GaN (gallium nitride), Cr replacing Ga, neutral defect with 3 unpaired electrons, concentration 1 × 10²⁰ cm⁻³ by PBEsol (partly with r2SCAN force constants) + T-matrix and Boltzmann transport (remark: the same calculation in r2SCAN missed its lab check; leaves out scattering by the defect's spin or reorientation; from a small supercell, whose images affect the defect strongly; the force constants are rough; sensitive to a small gap between the defect's levels) => average inverse phonon lifetime due to defects at 1 THz 0.79 ns⁻¹, average inverse phonon lifetime due to defects at 1.5 THz 5.1 ns⁻¹, average inverse phonon lifetime due to defects at 2 THz 24 ns⁻¹, average inverse phonon lifetime due to defects at 3 THz 89 ns⁻¹, average inverse phonon lifetime due to defects at 4 THz 50 ns⁻¹, average inverse phonon lifetime due to defects at 6 THz 24 ns⁻¹